{"formula": "NaBaH3", "sg": "Pnma", "case": "element: H, temperature: 600, vacancies: 2", "xc": "PET-MAD corrected by r2SCAN, by classical dynamics", "log₁₀ Dtr of H (or upper bound) at 600 K for a vacancy fraction of 2% on its sublattice (classical MD, DFT-corrected potential) [cm²/s]": -5.34, "base-10 logarithm of the partial ionic conductivity of hydrogen at 600 K with 2% of H sites unoccupied (value or upper bound) [log₁₀ of S/cm]": -0.07}
{"formula": "Rb3ZnH5", "sg": "I4/mcm", "xc": "PET-MAD corrected by r2SCAN, by classical dynamics", "remark": "an upper limit", "log₁₀ Dtr of H (or upper bound) at 600 K for a vacancy fraction of 2% on its sublattice (classical MD, DFT-corrected potential) [cm²/s]": -7.97, "base-10 logarithm of the partial ionic conductivity of hydrogen at 600 K with 2% of H sites unoccupied (value or upper bound) [log₁₀ of S/cm]": -3.09}
{"formula": "B1 cesium hydride", "case": "element: H, temperature: 600, vacancies: 2", "xc": "PET-MAD corrected by r2SCAN, by classical dynamics", "log₁₀ Dtr of H (or upper bound) at 600 K for a vacancy fraction of 2% on its sublattice (classical MD, DFT-corrected potential) [cm²/s]": -5.76, "base-10 logarithm of the partial ionic conductivity of hydrogen at 600 K with 2% of H sites unoccupied (value or upper bound) [log₁₀ of S/cm]": -1.03, "Arrhenius barrier E_act for H diffusion at a vacancy fraction of 2% on H sites, by MD with a DFT-corrected force field [eV]": 0.20}
{"formula": "K3CaH5", "sg": "P4/mbm", "case": "element: H, temperature: 600, vacancies: 2", "xc": "PET-MAD corrected by r2SCAN, by classical dynamics", "log₁₀ Dtr of H (or upper bound) at 600 K for a vacancy fraction of 2% on its sublattice (classical MD, DFT-corrected potential) [cm²/s]": -6.56, "base-10 logarithm of the partial ionic conductivity of hydrogen at 600 K with 2% of H sites unoccupied (value or upper bound) [log₁₀ of S/cm]": -1.54, "Arrhenius barrier E_act for H diffusion at a vacancy fraction of 2% on H sites, by MD with a DFT-corrected force field [eV]": 0.45}